Computed values

With harmonic transition-state theory on r²SCAN+rVV10//rev-vdW-DF2, we obtain for the bond scission step H2O* → OH* + H* on the Al/Ni-terminated (110) facet of NiAl at an initial coverage of 10.7 O* per nm² (in-plane cell area 0.94 nm²) (remark: the same calculation in rev-vdW-DF2 missed its lab check on clean surfaces' barriers; the surface itself rearranges; the barrier may be too high, as the path starts above the reactants' lowest state) a log₁₀ of the forward rate constant kf (s⁻¹) at 200 °C of 3.6, a log₁₀ of the forward rate constant kf (s⁻¹) at 300 °C of 5.2 and a log₁₀ of the forward rate constant kf (s⁻¹) at 400 °C of 6.4.

With harmonic transition-state theory on rev-vdW-DF2, we obtain for the CH3C(O)CHCCHCH* + O* → CH3C(O)CHCCHC* + OH* step on the (111) surface of Ir (remark: this method missed its lab check on barriers) a log10 of the forward rate coefficient in s⁻¹ per surface site at 200 °C, for unit coverages of the reactants of 0.9, a log10 of the forward rate coefficient in s⁻¹ per surface site at 300 °C, for unit coverages of the reactants of 3.1, a log10 of the forward rate coefficient in s⁻¹ per surface site at 400 °C, for unit coverages of the reactants of 4.6 and a log10(k_rev/s⁻¹) at 300 °C, per site at unit coverages of 5.5.

Calculations on RuOF(ads) → RuO(ads) + F(ads) on Ru(0001) at an O precoverage of 7.9 nm⁻² (in-plane cell area 1.02 nm²) with harmonic transition-state theory on optB88-vdW//rev-vdW-DF2 (remark: the same calculation in rev-vdW-DF2 missed its lab check on clean surfaces' barriers; the barrier may be too high, as the path starts above the reactants' lowest state) yield a log₁₀ of the forward rate constant kf (s⁻¹) at 200 °C of 0.0, a log₁₀ of the forward rate constant kf (s⁻¹) at 300 °C of 2.3, a log₁₀ of the forward rate constant kf (s⁻¹) at 400 °C of 3.9 and a log10(k_rev/s⁻¹) at 300 °C, per site at unit coverages of 10.2.

Calculations on CNH2* → NH2* + C* on the Si-terminated C49-TiSi2(021) surface (a < c < b) with harmonic transition-state theory on r²SCAN+rVV10//rev-vdW-DF2 (remark: the same calculation in rev-vdW-DF2 missed its lab check on barriers) yield a log₁₀ of the forward rate constant kf (s⁻¹) at 200 °C of 8.2, a log₁₀ of the forward rate constant kf (s⁻¹) at 300 °C of 9.1, a log₁₀ of the forward rate constant kf (s⁻¹) at 400 °C of 9.7 and a log10(k_rev/s⁻¹) at 300 °C, per site at unit coverages of -6.4.

With harmonic transition-state theory on r²SCAN+rVV10//rev-vdW-DF2, we obtain for the SiCl(a) → Cl(a) + Si(a) dissociation step on the Si-terminated (112) facet of tetragonal WSi2 (remark: the same calculation in rev-vdW-DF2 missed its lab check on barriers) a log₁₀ of the forward rate constant kf (s⁻¹) at 200 °C of 8.5, a log₁₀ of the forward rate constant kf (s⁻¹) at 300 °C of 9.2, a log₁₀ of the forward rate constant kf (s⁻¹) at 400 °C of 9.7 and a log10(k_rev/s⁻¹) at 300 °C, per site at unit coverages of 3.9.

With harmonic transition-state theory on r²SCAN+rVV10//rev-vdW-DF2, we obtain for the reaction NH3* + F* → NH2* + HF* on Mo(110) precovered with 10.7 F per nm² (1.12 nm² cell) (remark: the same calculation in rev-vdW-DF2 missed its lab check on clean surfaces' barriers; the layer rearranges into a higher form than its reference, and a lower one may exist; the layer has a lower arrangement that the search missed) a log10 of the forward rate coefficient in s⁻¹ per surface site at 200 °C, for unit coverages of the reactants of 1.5, a log10 of the forward rate coefficient in s⁻¹ per surface site at 300 °C, for unit coverages of the reactants of 3.4 and a log10 of the forward rate coefficient in s⁻¹ per surface site at 400 °C, for unit coverages of the reactants of 4.7.

Calculations on the reaction SiClF3* → SiClF2* + F* on Si-terminated NbSi2(10-12) with harmonic transition-state theory on RPBE//rev-vdW-DF2 (remark: the reactant is unbound in this method, so this means little) yield a log₁₀ of the forward rate constant kf (s⁻¹) at 200 °C of 2.4, a log₁₀ of the forward rate constant kf (s⁻¹) at 300 °C of 4.1 and a log₁₀ of the forward rate constant kf (s⁻¹) at 400 °C of 5.2.

With harmonic transition-state theory on RPBE//rev-vdW-DF2, we obtain for the reaction CHNH2* → CNH2* + H* on Rh(111) a log₁₀ of the forward rate constant kf (s⁻¹) at 200 °C of 11.4, a log₁₀ of the forward rate constant kf (s⁻¹) at 300 °C of 11.9, a log₁₀ of the forward rate constant kf (s⁻¹) at 400 °C of 12.2 and a log10(k_rev/s⁻¹) at 300 °C, per site at unit coverages of 4.4.

With harmonic transition-state theory on rev-vdW-DF2, we obtain for the reaction CH2CCCHCHCH* → CH2CCCHCHC* + H* on Al/Ir-terminated IrAl(110) (remark: this method missed its lab check on barriers) a log₁₀ of the forward rate constant kf (s⁻¹) at 200 °C of 5.1, a log₁₀ of the forward rate constant kf (s⁻¹) at 300 °C of 6.5, a log₁₀ of the forward rate constant kf (s⁻¹) at 400 °C of 7.5 and a log10(k_rev/s⁻¹) at 300 °C, per site at unit coverages of 5.5.

Calculations on SiCl2F* ⟶ SiCl2* + F* at the Si-terminated (011) facet of PtSi (lattice constants b < a < c) with harmonic transition-state theory on optB88-vdW//rev-vdW-DF2 (remark: the same calculation in rev-vdW-DF2 missed its lab check on barriers) yield a log₁₀ of the forward rate constant kf (s⁻¹) at 200 °C of 5.8, a log₁₀ of the forward rate constant kf (s⁻¹) at 300 °C of 7.0, a log₁₀ of the forward rate constant kf (s⁻¹) at 400 °C of 7.8 and a log10(k_rev/s⁻¹) at 300 °C, per site at unit coverages of 5.1.

With harmonic transition-state theory on optB88-vdW//rev-vdW-DF2, we obtain for the reaction cyclo[CH2CH2CH2CHCH]* → cyclo[CH2CH2CHCHCH]* + H* on Si-terminated hexagonal MoSi2(10-11) (remark: the same calculation in rev-vdW-DF2 missed its lab check on barriers; a much lower path may exist) a log₁₀ of the forward rate constant kf (s⁻¹) at 200 °C of -1.5, a log₁₀ of the forward rate constant kf (s⁻¹) at 300 °C of 1.1, a log₁₀ of the forward rate constant kf (s⁻¹) at 400 °C of 3.0, a log10(k_rev/s⁻¹) at 300 °C, per site at unit coverages of 5.4 and a log10 of the reactive uptake coefficient per gas-surface collision at T = 300 °C of -4.8.

Calculations on the elementary step SiHI* + * → SiI* + H* on TaSi2(10-12) with Si termination with harmonic transition-state theory on RPBE//rev-vdW-DF2 yield a log₁₀ of the forward rate constant kf (s⁻¹) at 200 °C of 13.0, a log₁₀ of the forward rate constant kf (s⁻¹) at 300 °C of 13.1, a log₁₀ of the forward rate constant kf (s⁻¹) at 400 °C of 13.1 and a log10(k_rev/s⁻¹) at 300 °C, per site at unit coverages of 10.7.

With harmonic transition-state theory on r²SCAN+rVV10//rev-vdW-DF2, we obtain for the elementary step *AlCl + *H → *Al + *HCl on the Al-terminated (100) surface of RuAl (remark: the same calculation in rev-vdW-DF2 missed its lab check on barriers; the path may rise further; only an estimate, as no saddle converged) a log10 of the forward rate coefficient in s⁻¹ per surface site at 200 °C, for unit coverages of the reactants of -3.8, a log10 of the forward rate coefficient in s⁻¹ per surface site at 300 °C, for unit coverages of the reactants of -0.6 and a log10 of the forward rate coefficient in s⁻¹ per surface site at 400 °C, for unit coverages of the reactants of 1.6.

Calculations on the reaction SiH3N(CH3)2* → SiH2N(CH3)2* + H* on Co/Si-terminated CoSi(100) precovered with 1.3 iPr-amd per nm² (1.56 nm² cell, iPr-amd: N,N'-diisopropylacetamidinate) with harmonic transition-state theory on optB88-vdW//rev-vdW-DF2 (remark: the same calculation in rev-vdW-DF2 missed its lab check on clean surfaces' barriers; it may split as it lands; may be too fast, as any rise to the separated fragments isn't counted) yield a log₁₀ of the forward rate constant kf (s⁻¹) at 200 °C of 12.6, a log₁₀ of the forward rate constant kf (s⁻¹) at 300 °C of 12.7 and a log₁₀ of the forward rate constant kf (s⁻¹) at 400 °C of 12.8.

With harmonic transition-state theory on optB88-vdW//rev-vdW-DF2, we obtain for the elementary step AlH3F* + * → AlH3* + F* on Al3Ta(110) with Al termination (remark: the same calculation in rev-vdW-DF2 missed its lab check on barriers; only an estimate, as no saddle converged) a log₁₀ of the forward rate constant kf (s⁻¹) at 200 °C of 11.0, a log₁₀ of the forward rate constant kf (s⁻¹) at 300 °C of 11.4, a log₁₀ of the forward rate constant kf (s⁻¹) at 400 °C of 11.7 and a log10(k_rev/s⁻¹) at 300 °C, per site at unit coverages of 11.1.

Calculations on the reaction CH3CH(CH3)NC(CH3)NC(CH2)CH3(a) → CH3C(CH2)NC(CH3)NC(CH3)CH3(a) + H(a) on δ-Ni2Si(100), Ni termination, b < a < c axis convention with harmonic transition-state theory on RPBE//rev-vdW-DF2 yield a log₁₀ of the forward rate constant kf (s⁻¹) at 200 °C of 2.0, a log₁₀ of the forward rate constant kf (s⁻¹) at 300 °C of 4.0, a log₁₀ of the forward rate constant kf (s⁻¹) at 400 °C of 5.4 and a log10(k_rev/s⁻¹) at 300 °C, per site at unit coverages of 7.3.

With harmonic transition-state theory on optB88-vdW//rev-vdW-DF2, we obtain for the surface reaction CHOH_ads → CH_ads + OH_ads over W(110) (remark: the same calculation in rev-vdW-DF2 missed its lab check on barriers) a log₁₀ of the forward rate constant kf (s⁻¹) at 200 °C of 13.0, a log₁₀ of the forward rate constant kf (s⁻¹) at 300 °C of 13.1, a log₁₀ of the forward rate constant kf (s⁻¹) at 400 °C of 13.1 and a log10(k_rev/s⁻¹) at 300 °C, per site at unit coverages of -6.7.

Calculations on the Mo(NH2)F3(ad) → Mo(HF)(NH)F2(ad) step on the Mo/N termination of β-Mo2N(001) with harmonic transition-state theory on r²SCAN+rVV10//rev-vdW-DF2 (remark: the same calculation in rev-vdW-DF2 missed its lab check on barriers; may include the slab's own magnetism; only an estimate, as no saddle converged) yield a log₁₀ of the forward rate constant kf (s⁻¹) at 200 °C of -12.2, a log₁₀ of the forward rate constant kf (s⁻¹) at 300 °C of -7.4 and a log₁₀ of the forward rate constant kf (s⁻¹) at 400 °C of -4.1.

Calculations on the reaction AlI* + H* → Al* + HI* on Al/Sc-terminated Al3Sc(111) with harmonic transition-state theory on r²SCAN+rVV10//rev-vdW-DF2 (remark: the same calculation in rev-vdW-DF2 missed its lab check on barriers; only an estimate, as no saddle converged) yield a log10 of the forward rate coefficient in s⁻¹ per surface site at 200 °C, for unit coverages of the reactants of -13.5, a log10 of the forward rate coefficient in s⁻¹ per surface site at 300 °C, for unit coverages of the reactants of -8.9, a log10 of the forward rate coefficient in s⁻¹ per surface site at 400 °C, for unit coverages of the reactants of -5.6 and a log10(k_rev/s⁻¹) at 300 °C, per site at unit coverages of 5.9.